DFT results

Ti2WAl (space group P4/mmm), (110) surface, 9.1 Å film
functional: HSE06
work function φ: 4.72 eV

ZnTiZr4 (010) surface (space group Cmmm), 12.9 Å film
functional: HSE06
calculated electronic band gap: 0.00 eV

Pt2CoFe (space group I4/mmm)
functional: BEEF-vdW
remark: doubtful: it includes the strain energy of another functional's geometry
formation energy per atom: -0.15 eV atom⁻¹

Cs3KCl4 (space group Cmmm), neutral K vacancy, 32-atom cell
functional: r²SCAN
avg. 1NN radial relaxation around the defect (+ outward, − inward): 0.356 angstrom
displacement d_max of the most displaced host atom: 0.387 angstrom